Calculated properties

With LAK, we obtain for Cs₂F₆Si (Fm-3m, #225) (remark: doubtful: it includes the strain energy of another functional's geometry) an enthalpy of formation of -3.4 eV atom⁻¹. Experimentally, it has a formation enthalpy of -2801 kJ/mol (298 K).
With PW91, we obtain for HfSe₄Ti (P-4m2, #115) (remark: doubtful: it includes the strain energy of another functional's geometry) an enthalpy of formation of -0.9 eV atom⁻¹.
Calculations on ClILi₂ (Amm2, #38) with rev-vdW-DF2 yield an enthalpy of formation of -1.6 eV atom⁻¹.
Calculations on CdNb₂O₉Sr₃ (P-3m1, #164) with LDA (remark: doubtful: it includes the strain energy of another functional's geometry) yield an enthalpy of formation of -3.1 eV atom⁻¹.
Calculations on NbP (Fm-3m) with rSCAN (remark: doubtful: it includes the strain energy of another functional's geometry) yield an enthalpy of formation of -0.7 eV atom⁻¹.
With r2SCAN+rVV10, we obtain for CdGeO₄Pb₂ (I4mm, #107) an enthalpy of formation of -1.1 eV atom⁻¹.
Calculations on LuO₆Sc₂Y (P-6m2, #187) with PBE yield an enthalpy of formation of -3.6 eV atom⁻¹.
Calculations on HfSnO4 (P21/m) (P21/m order with 60% unlike pairs) with LDA yield an enthalpy of formation of -2.9 eV atom⁻¹.
Calculations on Ga₂GeMnO₆ (P-6m2, #187) with revTPSS (remark: doubtful: it includes the strain energy of another functional's geometry) yield an enthalpy of formation of -1.5 eV atom⁻¹.
Calculations on WMo3O12 (Pm) with WC (remark: doubtful: it includes the strain energy of another functional's geometry) yield an enthalpy of formation of -2.1 eV atom⁻¹.
Calculations on Pb₂S₆ScTa (Fm-3m, #225) with PBEsol yield an enthalpy of formation of -0.8 eV atom⁻¹.
Calculations on N₃Sc₂Y (P-3m1, #164) with SevenNet-0 (machine-learned potential) yield an enthalpy of formation of -1.8 eV atom⁻¹.